DFT results

We ran TASK on a Si dangling bond (backed by two Si and one O) with P in place of the Si near the interface of La-doped HfO2/SiO2 on Si(001) (0.4 Å into the Si from interface 4, the lower (001) face of Si against SiO2) (remark: one site in one model; shallow levels aren't counted) and found that its stable charge across the gap of Si is 0.00 e.

We ran HSE06 on a P substitutional on Hf in monoclinic hafnium oxide (spin state with total moment 0 μB for defect charge +1 and 1 μB for defect charge 0, metastable form of the defect at charge +1) (remark: one charge is never the lowest (negative U); the carrier changes its orbital on the way; one vibration describes it poorly; the host also self-traps holes; from an extrapolated curve; such barriers missed their lab check, and real ones can be far lower) and found that its Marcus capture barrier (hole capture at charge 0) is 0.00 eV.

We ran r²SCAN+rVV10//rev-vdW-DF2 on atomic O adsorbed on Ru(10-15) precovered with 1.8 (EtCp) per nm² (1.69 nm² cell) (remark: the same calculation in rev-vdW-DF2 missed its lab check on clean surfaces; the clean surface's cell may differ in width) and found that its change in adsorption energy from the clean surface (positive if weaker) is -0.21 eV.

We ran HSE06-D3(BJ)//r²SCAN+rVV10 on the reaction O-H* + Hf(MeCp)2Me(OMe) → O-Hf(MeCp)2(OMe)* + CH4 (Hf(MeCp)2Me(OMe) = methoxo(methyl)bis(methylcyclopentadienyl)hafnium) at a full inhibitor layer of acetic acid (bound by AcOH + OH* → C2H3O2* + H2O; 3.4 per nm²) on amorphous SiO2 surface bearing 4.1 OH groups per nm² (A = 1.45 nm² per cell) (remark: not checked against measurements; one patch of a glass that a learned potential made; the slab has a lower form) and found that its transition-state energy (relative to the separated reactants) is 1.01 eV, its activation barrier (from the adsorbed state) is 1.92 eV and its shift of the transition-state energy by the inhibitor (inhibited less uninhibited surface, each at its best site) is 1.81 eV.

We ran r²SCAN+rVV10//rev-vdW-DF2 on the reaction ZnCl2* → ZnCl* + Cl* on Rh(111) precovered with 11.9 Zn per nm² (1.01 nm² cell) (remark: the same calculation in rev-vdW-DF2 missed its lab check on clean surfaces' barriers; the surface itself rearranges; the slab's lower magnetic state isn't used; the clean surface's value is doubtful; the top lies below the separated reactants or products) and found that its energy of the transition state less that on the clean surface, both relative to the gas is -1.28 eV.

When the reaction Si-O + HF → Si-F + H-O of one molecule with one Si-O bond in OSG (SiCOH) with two methyl groups per three Si atoms (modeled as Si27C18O45H54) (at the top of the barrier, where Si bonded to 3 O and 1 C is attacked and O bonded to 2 Si (bond angle 127°) leaves, for one 1.64 Å bond chosen for a low TS) is calculated with r²SCAN+rVV10 (remark: the glass is a bond-switching model), the Bader charge of the attacked Si is 3.13 e, the Bader charge of the leaving O is -1.57 e, the Bader charge of the molecule's F is -0.82 e and the Bader charge of the transferred H is 0.70 e.

When Al-terminated Al3Ta(110) with an adsorbed N atom is calculated with RPBE//rev-vdW-DF2 (remark: the same calculation in rev-vdW-DF2 missed its lab check), the formation energy (against NH3(g) and H2(g)) is 0.42 eV.

We ran ωB97X-D3(BJ) on the product complex (PC) for the ligand exchange RuF5(g) + AlCl3(g) → RuClF4(g) + AlCl2F(g) (spin multiplicity 4) (remark: spin-contaminated) and found that its Ru-F distance (bond that the reaction breaks) is 4.16 Å, its Ru-F Mayer bond order (bond that the reaction breaks) is 0.00, its Al-Cl distance (bond that the reaction breaks) is 4.68 Å, its Al-Cl Mayer bond order (bond that the reaction breaks) is 0.00, its Ru-Cl distance (bond that the reaction forms) is 2.17 Å and its Ru-Cl Mayer bond order (bond that the reaction forms) is 1.22.

We ran harmonic transition-state theory on RPBE//rev-vdW-DF2 on the reaction Al(CH3)2ClI* → Al(CH3)2I* + Cl* on Al-terminated Al3Ti(110) (remark: an adsorbate has partly split; a lower path, on which other bonds change too, may exist) and found that its log10 of the backward rate constant in s⁻¹ (300 °C, per site at unit coverages) is 8.3.

When germanium [#227] (hydrostatic tensile loading) is calculated with PBEsol, the hydrostatic tensile stress (at 12% mean linear strain) is 10.2 GPa, the hydrostatic tensile stress (at 14% mean linear strain) is 10.4 GPa, the hydrostatic tensile stress (at 16% mean linear strain) is 10.4 GPa, the hydrostatic tensile stress (at 18% mean linear strain) is 10.3 GPa and the hydrostatic tensile stress (at 20% mean linear strain) is 10.1 GPa.

When the reaction CH3N(CH2)CH2CH(CH3)O* + O* → CH3N(CH)CH2CH(CH3)O* + OH* on the Ni(111) surface is calculated with harmonic transition-state theory on optB88-vdW//rev-vdW-DF2 (remark: the same calculation in rev-vdW-DF2 missed its lab check on barriers), the log10 of the forward rate constant in s⁻¹ (200 °C, per site at unit coverages) is 0.6, the log10 of the forward rate constant in s⁻¹ (300 °C, per site at unit coverages) is 2.8, the log10 of the forward rate constant in s⁻¹ (400 °C, per site at unit coverages) is 4.4 and the log10 of the backward rate constant in s⁻¹ (300 °C, per site at unit coverages) is 3.2.

We ran PBE0-D3(BJ)/SMD//B3LYP-D4 with no outer waters on the aqueous conversion of [Zn(OH)2(H2O)3] (distorted trigonal bipyramidal, singlet) to [Zn(OH)2(H2O)] (T-shaped, singlet) (balanced by liquid water) (remark: not checked against measurements) and found that its standard Gibbs energy change at 25 °C is 0.3 kJ/mol.